Computed values

Q: What does PBE0-D3(BJ)//ωB97X-D3(BJ) give for the initial complex of TiH2Br2 with AlH3 on the gas-phase ligand-exchange pathway to TiH3Br + AlH2Br (singlet) (remark: not checked against measurements)?
A: The ΔH_298 with respect to the isolated reactants is -169.7 kJ/mol.

Q: What does PW6B95-D3(BJ)//ωB97X-D3(BJ) give for the post-reaction complex of the gas-phase protolysis RhF6 + CH3C(O)OH → Rh(CH3C(O)O)F5 + HF (quartet) (remark: not checked against measurements)?
A: The ΔH_298 with respect to the isolated reactants is -122.5 kJ/mol.